{"compound": "one Sb atom on free-standing monolayer h-BN with a four-atom hole (one N and its three neighbours) whose 6 rim atoms are replaced by O", "system": "where it lands", "method": "r²SCAN+rVV10", "net atomic charge of Sb from Bader analysis [e]": 0.04, "Hirshfeld magnetic moment of Sb [Bohr magnetons]": 2.82, "net spin moment [Bohr magnetons]": 3, "shortest Sb-O distance [angstrom]": 3.65, "shortest Sb-B distance [angstrom]": 3.90}
{"compound": "one Sb atom on free-standing monolayer 1H-WS2 with one S vacancy in the upper face", "system": "where it lands from below", "method": "r²SCAN+rVV10", "net atomic charge of Sb from Bader analysis [e]": 0.07, "Hirshfeld magnetic moment of Sb [Bohr magnetons]": 2.72, "net spin moment [Bohr magnetons]": 3, "shortest Sb-S distance [angstrom]": 3.63}
{"compound": "single interstitial Sb atom in a-SiO2", "system": "charge 0, mean over cells", "method": "r²SCAN", "remark": "a learned potential made the glass", "Bader charge on the antimony (Sb) atom before migration [e]": 0.42, "net spin moment at the initial site of the migration path [Bohr magnetons]": 2, "d_min(Sb–X), X = any atom, migration initial state [angstrom]": 2.81, "network deformation energy of the glass in the initial configuration of the diffusion hop [eV]": 2.64}
{"compound": "antimony interstitial in hydrogenated silicon nitride glass (SiN:H), 20 at.% hydrogen", "system": "charge 0, mean over cells", "method": "r²SCAN", "remark": "the glass is a bond-switching model", "Bader charge on the antimony (Sb) atom before migration [e]": 0.34, "net spin moment at the initial site of the migration path [Bohr magnetons]": 1, "d_min(Sb–X), X = any atom, migration initial state [angstrom]": 1.92, "network deformation energy of the glass in the initial configuration of the diffusion hop [eV]": 3.81}
{"compound": "sapphire (alumina)", "system": "antimony dopant on an aluminum site, charge -2, atom: Sb with 3 O at 2.10 Å, part of the defect", "method": "r²SCAN", "ground-state partial charge on antimony from Bader analysis [e]": 0.75}
{"compound": "one antimony atom on an unsupported 1T-phase PtS2 monolayer with one sulfur vacancy on the upper side", "system": "where it lands from below", "method": "r²SCAN+rVV10", "net atomic charge of Sb from Bader analysis [e]": 0.94, "Hirshfeld magnetic moment of Sb [Bohr magnetons]": 0.44, "net spin moment [Bohr magnetons]": 1, "shortest Sb-S distance [angstrom]": 2.41, "shortest Sb-Pt distance [angstrom]": 2.64}
{"compound": "Si (silicon)", "space_group": "#227", "system": "Sb_Si at the ISF on the (111) plane, charge 0, with its carrier, as in a heavily doped crystal", "method": "r²SCAN (VASP)", "net atomic charge of Sb from Bader analysis, site nearest the fault plane [e]": -0.4, "distance from Sb on the site closest to the fault plane to its nearest Si neighbor [angstrom]": 2.565, "Sb off-site displacement (site nearest the fault plane) [angstrom]": 0.00, "Bader charge on Sb in the bulk-like region far from the fault [e]": -0.4, "d_min(Sb–Si) far from the fault [angstrom]": 2.562, "distance of the Sb atom from its ideal site in the bulk-like region far from the fault [angstrom]": 0.00}
{"compound": "InP (indium phosphide)", "space_group": "#216", "system": "Sb substituting for In at the (110) antiphase boundary, after sliding sideways from the ideal structure, charge 0", "method": "r²SCAN", "net atomic charge of Sb from Bader analysis, site nearest the fault plane [e]": 0.32, "dNN(Sb), site closest to fault plane [angstrom]": 2.559, "Bader charge on Sb in the bulk-like region far from the fault [e]": 0.77, "distance between Sb and its closest neighboring atom, far from the fault [angstrom]": 2.673, "V_rel (far from the fault) [Å3]": 11.1}
{"compound": "one antimony atom on free-standing monolayer 1H-WSe2 with one tungsten vacancy", "system": "where it lands from above", "method": "r²SCAN+rVV10", "net atomic charge of Sb from Bader analysis [e]": 0.85, "Hirshfeld magnetic moment of Sb [Bohr magnetons]": 0.07, "net spin moment [Bohr magnetons]": 3, "shortest Sb-Se distance [angstrom]": 2.54}
{"compound": "single Sb atom on freestanding single-vacancy (SV) graphene, one C atom removed", "system": "where it lands", "method": "r²SCAN+rVV10", "net atomic charge of Sb from Bader analysis [e]": 1.21, "Hirshfeld magnetic moment of Sb [Bohr magnetons]": 0.05, "net spin moment [Bohr magnetons]": 1, "shortest Sb-C distance [angstrom]": 2.08}
{"compound": "one Sb atom on free-standing monolayer 1H-TaS2 with two S vacancies, one in each face and as close as they can be", "system": "where it lands", "method": "rev-vdW-DF2", "net atomic charge of Sb from Bader analysis [e]": 0.12, "Hirshfeld magnetic moment of Sb [Bohr magnetons]": 0.00, "net spin moment [Bohr magnetons]": 0, "shortest Sb-Ta distance [angstrom]": 2.96}
{"compound": "one antimony atom on free-standing monolayer 1H-MoSe2 with a vacancy of one molybdenum and all its six selenium neighbours", "system": "where it lands", "method": "r²SCAN+rVV10", "net atomic charge of Sb from Bader analysis [e]": -0.44, "Hirshfeld magnetic moment of Sb [Bohr magnetons]": 0.02, "net spin moment [Bohr magnetons]": 1, "shortest Sb-Mo distance [angstrom]": 2.96}
{"compound": "Ru (ruthenium)", "space_group": "#194", "system": "substitutional Sb solute on the Ru site at a coherent (10-12) twin boundary", "method": "r²SCAN", "Bader charge of Sb at the tighter fault-plane site [e]": 0.45, "dNN(Sb), tighter site in the fault plane [angstrom]": 2.593, "Bader charge on Sb in the bulk-like region far from the fault [e]": 0.42, "distance between Sb and its closest neighboring atom, far from the fault [angstrom]": 2.707, "V_rel (far from the fault) [Å3]": 5.8}
{"compound": "one antimony atom on an unsupported 1T-phase ZrS2 monolayer with one sulfur vacancy on the upper side", "system": "where it lands from below", "method": "r²SCAN+rVV10", "net atomic charge of Sb from Bader analysis [e]": 0.63, "shortest Sb-S distance [angstrom]": 2.48, "shortest Sb-Zr distance [angstrom]": 2.98}
{"compound": "AlN (aluminum nitride)", "space_group": "#186", "system": "Sb substituting for N at a prismatic stacking fault (PSF) on (11-20), with a shift of 1/2[1-101], charge 0", "method": "r²SCAN", "net atomic charge of Sb from Bader analysis, site nearest the fault plane [e]": -2.17, "dNN(Sb), site closest to fault plane [angstrom]": 2.368, "Bader charge on Sb in the bulk-like region far from the fault [e]": -2.20, "distance between Sb and its closest neighboring atom, far from the fault [angstrom]": 2.362, "V_rel (far from the fault) [Å3]": 24.3}
{"compound": "ZnSe (zinc selenide)", "space_group": "#216", "system": "Sb_Se at the ISF on the (111) plane, charge -1", "method": "r²SCAN", "net atomic charge of Sb from Bader analysis, site nearest the fault plane [e]": -0.52, "dNN(Sb), site closest to fault plane [angstrom]": 2.508, "Bader charge on Sb in the bulk-like region far from the fault [e]": -0.51, "distance between Sb and its closest neighboring atom, far from the fault [angstrom]": 2.505}